Simulation summary

Compound  System  Method  Remark  Reaction energy without zero-point or thermal corrections [eV]  Reaction Gibbs energy at 200 °C with all gaseous species at partial pressures of 1 bar [eV]  Reaction Gibbs energy at 300 °C with all gaseous species at partial pressures of 1 bar [eV]  Reaction Gibbs energy at 400 °C with all gaseous species at partial pressures of 1 bar [eV]
reaction Rh(acac)3(g) + 3/2 Si2H6(g) → Rh(s) + 3 SiH3OC(CH3)(CHC(CH3)(O))(g)  acac: acetylacetonate  rev-vdW-DF2  this method missed its lab check, putting depositions too far uphill  -1.44  -2.00  -2.12  -2.23
reaction MoO2Cl2(g) + 2/3 NH3(g) → Mo(s) + 1/3 N2(g) + O2(g) + 2 HCl(g)  -  optB88-vdW//rev-vdW-DF2  this method missed its lab check, putting depositions too far uphill  6.13  4.90  4.69  4.48
the reaction Ru(dmbd)(CO)3(g) + 5/4 CH3CH2OH(g) → Ru(s) + 5/4 dmbd(g) + 5/4 CH3CHO(g) + 3/2 CO2(g)  dmbd: 2,3-dimethylbutadiene  optB88-vdW//rev-vdW-DF2  this method missed its lab check, putting depositions too far uphill  0.17  -1.06  -1.29  -1.51
reaction IrCp(CO)2(g) + 11/8 O2(g) → Ir(s) + 3/4 CpH(g) + 5/4 CO2(g) + 2 CO(g) + 1/4 H2O(g)  -  rev-vdW-DF2  this method missed its lab check, putting depositions too far uphill  -4.52  -5.85  -6.10  -6.36
the reaction 2 Ni(Me-amd)2(g) + SiH4(g) → Ni2Si(s) + 4 CH3CHNCH3(g) + 4 HCN(g) + 4 H2(g)  Me-amd: N,N'-dimethylacetamidinate  optB88-vdW//rev-vdW-DF2  this method missed its lab check, putting depositions too far uphill  4.02  -3.17  -4.45  -5.74
overall reaction Ni(PF3)4 (g) + Si2H6 (g) → NiSi2 (s) + 4PF3 (g) + 3H2 (g)  -  RPBE//rev-vdW-DF2  this method missed its lab check, putting depositions too far uphill  0.38  -3.13  -3.78  -4.42
reaction 1/2 [Cu(iPr-amd)]2(g) + 3 Al(CH3)3(g) + 7/2 H2(g) → CuAl2(s) + Al(iPr-amd)(CH3)2(g) + 7 CH4(g)  iPr-amd: N,N'-diisopropylacetamidinate  rev-vdW-DF2  this method missed its lab check, putting depositions too far uphill  -7.23  -6.58  -6.57  -6.54